Computed values

## Sc6PAs5 (C2/m)
DFT (r2SCAN) results
density of states within about 0.4 eV of the Fermi energy: 0.119 states/eV per atom

## La3Sn4Bi (I4/mcm), Ga substitutional on Sn (Ga_Sn), site fraction 1/16
HSE12s results
density of states within about 0.4 eV of the Fermi energy: 0.468 states/eV per atom

## W2N3 (P63/mmc), P substitutional on N (P_N) (3-fold site), site fraction 1/24
vdW-DF-C09 results
density of states within about 0.4 eV of the Fermi energy: 0.363 states/eV per atom

## PtPdNi6 (P4/mmm)
DFT (PBEsol) results
density of states within about 0.4 eV of the Fermi energy: 1.492 states/eV per atom
spin polarisation of the electronic states near the Fermi level: -56.14 %
maximum site-projected spin moment: 0.739 μB

## beta-MoGe2 (I4/mmm), Cd substitutional on Ge (Cd_Ge), 10% Cd doping
OFR2 results
density of states within about 0.4 eV of the Fermi energy: 0.399 states/eV per atom

## RuPt2O6 (P-31m)
DFT (LDA) results
density of states within about 0.4 eV of the Fermi energy: 0.511 states/eV per atom
spin polarisation of the electronic states near the Fermi level: -40.09 %
maximum site-projected spin moment: 0.870 μB

## Au3CuSn4 (P-3m1), Sb substitutional on Sn (Sb_Sn) (site 1 of 4), site fraction 1/24
hybrid DFT (HSE06) results
density of states within about 0.4 eV of the Fermi energy: 0.312 states/eV per atom

## La2NiGa10 (I4/mmm), neutral Ga vacancy (site 3 of 4), 26-atom cell
hybrid DFT (HSE06) results
density of states within about 0.4 eV of the Fermi energy: 0.240 states/eV per atom

## Ba2IrO4 (P4/mmm), N substituting for O, 1 in 16
DFT (PBEsol) results
remark: not the ground state; doubtful: the moment doesn't fit the electron count, so bands are partly filled on this k-mesh
density of states within about 0.4 eV of the Fermi energy: 0.406 states/eV per atom
spin polarisation of the electronic states near the Fermi level: -17.27 %
total spin moment ms of the cell: 8.617 μB
maximum site-projected spin moment: 1.202 μB

## Co2PtNi (P4/mmm), neutral C interstitial, 32-atom cell
MVS results
density of states within about 0.4 eV of the Fermi energy: 0.916 states/eV per atom
spin polarisation of the electronic states near the Fermi level: -74.58 %
total spin moment ms of the cell: 40.01 μB
maximum site-projected spin moment: 2.049 μB

## Cu2SbTe3 (Cc)
mBEEF results
density of states within about 0.4 eV of the Fermi energy: 0.500 states/eV per atom

## Mn4N (Pm-3m), Bi substitutional on Mn (Bi_Mn) (12-fold site), 3.12% Bi doping
DFT (PBEsol) results
remark: doubtful
density of states within about 0.4 eV of the Fermi energy: 0.947 states/eV per atom

## Nb6C5N (P-31m), neutral C vacancy (site 1 of 3), 36-atom cell
optB88-vdW results
density of states within about 0.4 eV of the Fermi energy: 0.447 states/eV per atom

## MoRhPt (I4mm), neutral Rh-on-Pt antisite defect (Rh_Pt), 27 atoms per supercell
r2SCAN+SOC results
density of states within about 0.4 eV of the Fermi energy: 0.743 states/eV per atom

## MgZr2Sn (I4/mmm), neutral Mg-on-Zr antisite defect (Mg_Zr), 36 atoms per supercell
hybrid DFT (HSE06) results
density of states within about 0.4 eV of the Fermi energy: 0.513 states/eV per atom

## Y3Rh4In7 (P-1), neutral Y-on-Rh antisite (9-fold site), 28-atom cell
r2SCAN+SOC results
density of states within about 0.4 eV of the Fermi energy: 0.494 states/eV per atom

## La4SbSe2S (Fmmm)
N12 results
density of states within about 0.4 eV of the Fermi energy: 0.880 states/eV per atom

## RhSn2 (I4/mcm), Ir substitutional on Rh (Ir_Rh), site fraction 1/8
DFT (PBEsol) results
density of states within about 0.4 eV of the Fermi energy: 0.371 states/eV per atom

## TaNi4Cu (F-43m)
hybrid DFT (HSE06) results
density of states within about 0.4 eV of the Fermi energy: 0.475 states/eV per atom

## paolovite (Pd2Sn), Mo substitutional on Sn (Mo_Sn), site fraction 1/8
DFT (LDA) results
density of states within about 0.4 eV of the Fermi energy: 0.538 states/eV per atom

## Ca2LaCu (P4mm), neutral Cu-on-La antisite defect (Cu_La), 32 atoms per supercell
DFT (r2SCAN) results
density of states within about 0.4 eV of the Fermi energy: 0.978 states/eV per atom

## TaS2 (R-3m), In substituting for Ta, 25% In
optB88-vdW results
density of states within about 0.4 eV of the Fermi energy: 0.374 states/eV per atom

## HfTe (P-6m2)
DFT (LDA) results
density of states within about 0.4 eV of the Fermi energy: 0.220 states/eV per atom

## Ca2Ir3PdGe4 (P-4m2), neutral Ge self-interstitial (Ge_i), 30 atoms per supercell
r2SCAN+SOC results
density of states within about 0.4 eV of the Fermi energy: 0.450 states/eV per atom

## YNiCuZn (R3m), neutral vacancy on the Zn sublattice (V_Zn), 32 atoms per supercell
hybrid DFT (HSE06) results
density of states within about 0.4 eV of the Fermi energy: 0.431 states/eV per atom

## CrMnRuSb (F-43m)
DFT (r2SCAN) results
density of states within about 0.4 eV of the Fermi energy: 0.382 states/eV per atom
spin polarisation of the electronic states near the Fermi level: 74.17 %
maximum site-projected spin moment: 4.067 μB

## TiV2MoN4 (P3m1), neutral V vacancy (site 1 of 2), 32-atom cell
DFT (r2SCAN) results
density of states within about 0.4 eV of the Fermi energy: 0.488 states/eV per atom

## Fe3PdPtNi2 (P-1)
DFT (r2SCAN) results
density of states within about 0.4 eV of the Fermi energy: 0.736 states/eV per atom
spin polarisation of the electronic states near the Fermi level: -63.92 %
maximum site-projected spin moment: 3.159 μB
ΔE_mix vs. C2/m Fe3Pt2Ni2 and C2/m Fe3Pd2Ni2: -2.432 meV/atom

## Ti4SnPN2 (P-6m2)
r2SCAN+rVV10 results
density of states within about 0.4 eV of the Fermi energy: 0.513 states/eV per atom

## BaMn3As3 (P63/m)
DFT (r2SCAN) results
remark: doubtful: it relaxed to a cell whose proportions differ from the given one's by over 8%
density of states within about 0.4 eV of the Fermi energy: 0.626 states/eV per atom
spin polarisation of the electronic states near the Fermi level: -8.28 %
shear modulus (VRH average): 20.35 GPa
VRH-averaged elastic modulus E: 52.60 GPa
stiffness matrix element C11: 65.69 GPa
stiffness matrix element C12: 36.88 GPa

## MoAl5 (P6322), Mn substituting for Mo, 25% Mn
DFT (PBEsol) results
density of states within about 0.4 eV of the Fermi energy: 0.234 states/eV per atom

## Mg5Sc6Al (Cmmm), Sn substitutional on Mg (Sn_Mg) (next to 6 Mg and 8 Sc), site fraction 1/15
TM results
density of states within about 0.4 eV of the Fermi energy: 0.890 states/eV per atom